Calculated properties

1. 4H-SiC, Cu replacing Si, h configuration on the Si sublattice, M(q = -2) = 1 μ_B, M(q = -3) = 0 μ_B: HISS + one-dimensional multiphonon theory with HSE06 coupling (remark: such values missed their lab check badly, and real capture can be far faster) direct multiphonon electron capture cross-section at 300 K, charge state -2 6.7e-20 cm²
2. wurtzite GaN (P63mc), interstitial Mo, net spin 2 μB at charge +4 and 3 μB at charge +3, in a metastable form at charge +4: DD-r2SCAN + one-dimensional multiphonon theory with HSE06 coupling (remark: the repulsion is overstated; such values missed their lab check badly, and real capture can be far faster) direct multiphonon hole capture cross-section at 300 K, charge state +3 3.4e-22 cm²